Formula & Symmetry & Theory & Remark & Magnetization M [μ_B/atom] & experimental value \\
\hline
CALYO (CaYAlO$_{4}$) & Cmcm & r²SCAN & - & 0.00 & - \\
MoZrO$_{4}$ & P$\bar{1}$ & r²SCAN+rVV10 & - & 0.00 & - \\
Ba$_{2}$OTe & P4/nmm & r²SCAN & - & 0.00 & - \\
GaOF & Pnma & HSE06 & - & 0.00 & - \\
Na2AuBi & Cmcm & r²SCAN & - & 0.00 & - \\
Zr$_{4}$GaN$_{3}$ & P6$_{3}$/mmc & r²SCAN+rVV10 & - & 0.00 & - \\
CdV$_{2}$C & P6$_{3}$/mmc & r²SCAN & the magnetic order is undecided & 0.05 & - \\
Fe$_{5}$Si$_{3}$ & P6$_{3}$/mcm & r²SCAN+rVV10 & - & 0.00 & saturation moment per atom = 0.606 μB (D8_8 (Mn5Si3 type), 0 K) \\
Al$_{2}$Pd$_{2}$La & P4/nmm & r²SCAN+rVV10 & - & 0.00 & - \\
Bi$_{3}$LiS$_{5}$ & C2/m & r²SCAN+rVV10 & - & 0.00 & - \\
SrMg8Hg3Se12 & P1 & HSEsol & - & 0.00 & - \\
BeZnO$_{2}$ & I$\bar{4}$2d & r²SCAN+rVV10 & - & 0.00 & - \\